DFT results

CeY3Rh4P4 [No. 5], -1% biaxial strain in the (001) plane by DFT (PBEsol) → strain energy per atom 2.643 meV/atom, avg. in-plane stress (+ = tension) -2.316 GPa
fct CoPt, -2.25% biaxial strain in the (001) plane by OFR2 (remark: doubtful) → strain energy per atom 19.38 meV/atom
Hf2TiPd4P4 [Pm], -2.25% uniaxial strain along [001] by PET-OMat-S (machine-learned potential) → strain energy per atom 4.701 meV/atom, uniaxial stress σ (positive in tension) -4.163 GPa
Cs2RbRhO6 [No. 225], +2% biaxial strain in the (001) plane, other dimensions held by DFT (PBEsol) → strain energy per atom 4.183 meV/atom, avg. in-plane stress (+ = tension) 1.715 GPa
TiPdNiAl [P-6m2], +2% biaxial strain in the (10-10) plane by PET-OMat-S (machine-learned potential) → strain energy per atom 8.508 meV/atom, avg. in-plane stress (+ = tension) 4.550 GPa
triiron aluminide [No. 225], +2% biaxial strain in the (111) plane, other dimensions held by EAM (force field) → strain energy per atom 10.46 meV/atom, avg. in-plane stress (+ = tension) 6.337 GPa
TiVN2 [No. 166], +2.4% uniaxial strain along [11-20] by PET-OMAD-S (machine-learned potential) → strain energy per atom 5.102 meV/atom, uniaxial stress σ (positive in tension) 7.591 GPa
Cd3ZnS3Te [No. 156], -1% uniaxial strain along [11-20] by SevenNet-0+D3(BJ) (machine-learned potential) → strain energy per atom -0.114 meV/atom, uniaxial stress σ (positive in tension) -0.187 GPa